PdGa5 on GaN(0001) was studied in r²SCAN, where its interface energy equals 0.99 J/m².
amorphous Ga0.8Zr0.2O1.6 on 4H-SiC was studied in r2SCAN with hybrid band edges (remark: a learned potential made the glass; this method failed a lab check: barrier for electrons), where its electron barrier equals -0.315 eV.
Within r2SCAN with HSE06 band edges, ZrNi2Ga deposited on 6H-SiC(0001) (remark: this method failed its lab check) is found to have an electron barrier of 0.76 eV and a hole barrier of 2.15 eV.
Within r2SCAN+rVV10, In4Sn3O12(100)/CaCO3(21-34) is found to have a work of separation of 1.35 J/m², a shortest distance across of 2.21 Å and an interface dipole of 0.57 eV.